Formula, Theory, Remark, ΔE_ads from the free atom (negative = exothermic) [eV]
a single Au adatom on Ir(100), RPBE, the same calculation in r2SCAN+rVV10 missed its lab check on metal adatoms, -2.983
single Ag atom adsorbed on the Co(0001) surface at a biaxial tensile strain of 1.5%, RPBE, the same calculation in r2SCAN+rVV10 missed its lab check on metal adatoms, -1.956
single H atom adsorbed on Al(100), RPBE, not checked against measurements, -2.143
isolated V adatom on clean β-Mo2N(001), rev-vdW-DF2, the same calculation in r2SCAN+rVV10 missed its lab check on metal adatoms, -4.207
single H atom adsorbed on Ru(10-10), r2SCAN+rVV10, not checked against measurements; the slab's magnetism may be an artefact, -2.962
a single Zn adatom on Cu(100), RPBE, the same calculation in r2SCAN+rVV10 missed its lab check on metal adatoms, -0.841
isolated Sn adatom on a 1T-PtS2 monolayer, HSE06+D3(BJ)//r2SCAN+rVV10, the same calculation in r2SCAN+rVV10 missed its lab check on metal adatoms; the program warned about an electronic state, -1.738
single Hf atom adsorbed on Mo(211), DFT-PBEsol, the same calculation in r2SCAN+rVV10 missed its lab check on metal adatoms, -7.327
single Hf atom adsorbed on Pt(111), RPBE, the same calculation in r2SCAN+rVV10 missed its lab check on metal adatoms, -7.468
isolated Ge adatom on Cl-terminated Si(100)-(2×1) (one Cl per dimer atom), r2SCAN+rVV10, "not checked against measurements; a lower site may have been missed; the adatom is metastable, as it's lower once it enters or rearranges the surface", -1.721
isolated In atom adsorbed on bare α-SiO2(0001) terminated by Si–O–Si siloxane bridges, rev-vdW-DF2, the same calculation in r2SCAN+rVV10 missed its lab check on metal adatoms, -0.266
isolated Zn adatom on a 1T-SnS2 monolayer, DFT-PBEsol, the same calculation in r2SCAN+rVV10 missed its lab check on metal adatoms, -1.258